DFT results

| compound | space group | theory | Poisson's ratio (Hill) | longitudinal acoustic velocity (polycrystalline average) [km/s] | S-wave velocity of the polycrystalline material [km/s] | elastic Debye temperature θD [K] |
|---|---|---|---|---|---|---|
| Cr2Pd2Ag3Au | Fmmm, no. 69 | r²SCAN | 0.337 | 4.173 | 2.072 | 273.7 |
| Co4GaSe8 | F-43m, no. 216 | GGA-PBEsol | 0.402 | 3.763 | 1.521 | 191.9 |